Sr2SnZrO6 (space group Fm-3m, cubic)
functional: r²SCAN
remark: doubtful
reciprocal of the direction-averaged inverse hole effective mass: 1.224 m₀

Al2BN3 (space group P63mc, hexagonal)
functional: GGA-PBE
reciprocal of the direction-averaged inverse hole effective mass: 0.873 m₀

Be5ZnO6 (space group Cm, monoclinic)
functional: LDA
remark: doubtful
reciprocal of the direction-averaged inverse hole effective mass: 1.916 m₀

cubic SrSnO3
functional: LDA
remark: doubtful
reciprocal of the direction-averaged inverse hole effective mass: 1.112 m₀

GaAl7N8 (space group P3m1, trigonal), at 1.5 GPa
functional: GLLB-SC
reciprocal of the direction-averaged inverse hole effective mass: 0.900 m₀

Sc2ZnSiO6 (space group P-6m2, hexagonal)
functional: GGA-PBEsol
reciprocal of the direction-averaged inverse hole effective mass: 0.960 m₀

t-ZrO2, +4.5% shear strain between [001] and [100]
functional: GGA-PBE
remark: doubtful
reciprocal of the direction-averaged inverse hole effective mass: 1.642 m₀

LaLuO3 (space group P3m1, trigonal)
functional: revPBE
reciprocal of the direction-averaged inverse hole effective mass: 1.051 m₀

InB3Al2N6 (space group P3m1, trigonal)
functional: LDA
reciprocal of the direction-averaged inverse hole effective mass: 1.159 m₀

In2GaAlP4 (space group R3m, rhombohedral)
functional: GGA-PBEsol
reciprocal of the direction-averaged inverse hole effective mass: 0.200 m₀

TiO2 (space group Fm-3m, cubic), on the lattice of ZrO2
functional: GGA-PBEsol
reciprocal of the direction-averaged inverse hole effective mass: 0.567 m₀
expt.: unstrained TiO2 (anatase, I41/amd): hole mass = 0.8 m_e

BVO4 (space group I-4, tetragonal)
functional: r²SCAN
reciprocal of the direction-averaged inverse hole effective mass: 2.472 m₀

Mg4S3Te (space group P3m1)
functional: PBEsol+D3
reciprocal of the direction-averaged inverse hole effective mass: 0.459 m₀
arithmetic mean of the Voigt and Reuss shear moduli: 14.35 GPa
Young's modulus (Voigt–Reuss–Hill average): 39.50 GPa
elastic stiffness constant C11: 76.69 GPa
elastic stiffness constant C12: 45.45 GPa

Bi2Sb2S3Se3 (space group R3m)
functional: PBE+D3(BJ)
reciprocal of the direction-averaged inverse hole effective mass: 0.368 m₀

LiOH (space group P4/nmm, tetragonal), +1% biaxial strain in the (001) plane
functional: rev-vdW-DF2
reciprocal of the direction-averaged inverse hole effective mass: 1.888 m₀
strain energy per atom: 0.213 meV atom⁻¹
mean in-plane stress (negative in compression): 0.767 GPa

WMoO6 (space group P4/mmm)
functional: GGA-PBE
remark: doubtful: the gap is so narrow that the bands may be inverted
reciprocal of the direction-averaged inverse hole effective mass: 1.770 m₀

Cs4ClBr3 (space group Cmmm)
functional: GGA-PBE
remark: doubtful
reciprocal of the direction-averaged inverse hole effective mass: 1.573 m₀

Ga2B2N3P (space group P3m1)
functional: GGA-PBEsol
reciprocal of the direction-averaged inverse hole effective mass: 0.400 m₀

Mg6GeZnSe8 (space group C2/m, monoclinic)
functional: LDA
reciprocal of the direction-averaged inverse hole effective mass: 0.582 m₀

CsCdClI2 (space group Pmmm, orthorhombic), +1% biaxial strain in the (010) plane
functional: LDA
reciprocal of the direction-averaged inverse hole effective mass: 0.621 m₀

CdZn3Se2Te2 (space group Pm, monoclinic)
functional: BLYP+D3
reciprocal of the direction-averaged inverse hole effective mass: 0.188 m₀

HgZnSn2O6 (space group R3, rhombohedral), -1.2% biaxial strain in the (0001) plane
functional: optB88-vdW
reciprocal of the direction-averaged inverse hole effective mass: 2.318 m₀
strain energy per atom: 3.316 meV atom⁻¹
mean in-plane stress (negative in compression): -3.595 GPa

Sn3Ge5Se7Te (space group Pm)
functional: LDA
reciprocal of the direction-averaged inverse hole effective mass: 0.275 m₀

Ba2HfZrO6 (space group P4/mmm, tetragonal), at 1.5 GPa
functional: LDA
remark: doubtful
reciprocal of the direction-averaged inverse hole effective mass: 1.162 m₀

Li2TaNbO6 (space group C2, monoclinic)
functional: GGA-PBE
reciprocal of the direction-averaged inverse hole effective mass: 1.487 m₀

Pb2ZrSnO6 (space group Amm2, orthorhombic)
functional: GGA-PBEsol
reciprocal of the direction-averaged inverse hole effective mass: 0.635 m₀

calcite-type ScBO3
functional: SCAN
reciprocal of the direction-averaged inverse hole effective mass: 1.728 m₀

MgZn7O8 (space group Pm, monoclinic)
functional: WC
reciprocal of the direction-averaged inverse hole effective mass: 0.549 m₀

In3GaO6 (space group R3, rhombohedral), -0.75% biaxial strain in the (0001) plane
functional: RPBE
remark: doubtful
reciprocal of the direction-averaged inverse hole effective mass: 1.605 m₀

NaBiO2 (space group C2/c, monoclinic)
functional: GGA-PBE
reciprocal of the direction-averaged inverse hole effective mass: 0.670 m₀

chalcopyrite ZnSnP2 (space group I-42d)
functional: GGA-PBE
reciprocal of the direction-averaged inverse hole effective mass: 0.135 m₀

α-GaF3
functional: optB88-vdW
reciprocal of the direction-averaged inverse hole effective mass: 3.528 m₀
arithmetic mean of the Voigt and Reuss shear moduli: 48.29 GPa
Young's modulus (Voigt–Reuss–Hill average): 115.4 GPa
elastic stiffness constant C11: 111.3 GPa
elastic stiffness constant C12: 8.65 GPa